Computed values

When tetragonal Sn$_{4}$HgSeTe$_{4}$ in I4mm (applied [110]–[001] shear of +1.5%) is calculated with SevenNet-l3i5 (machine-learned potential), the ΔE vs. the undeformed cell is -1.013 meV/atom and the τ is 0.029 GPa.
We ran r2SCAN on Mg4SiGeO8 in F-43m (-1.5% biaxial strain in the (001) plane) and found that its ΔE vs. the undeformed cell is 5.347 meV/atom and its mean in-plane normal stress in the tension-positive convention is -5.702 GPa.
We ran MACE-MPA-0 (machine-learned potential) on orthorhombic Au$_{4}$InSb$_{3}$ (gold indium antimonide) in Cmmm (+1.5% biaxial strain in (010), no Poisson relaxation) and found that its ΔE vs. the undeformed cell is 5.018 meV/atom and its mean in-plane normal stress in the tension-positive convention is 2.128 GPa.
We ran BLYP on AuIn2SnBi in P3m1 (+3% biaxial strain in the (0001) plane) (remark: doubtful) and found that its ΔE vs. the undeformed cell is 3.214 meV/atom.